First-principles data

r²SCAN predicts that the (001) surface of ScAsS (space group Pnma) (remark: may be polar) has a surface energy per unit area of 0.59 J/m2.

r²SCAN predicts that Ti₄AlBe₃N₇(011̄3) surface (space group #156) has a surface energy per unit area of 1.67 J/m2.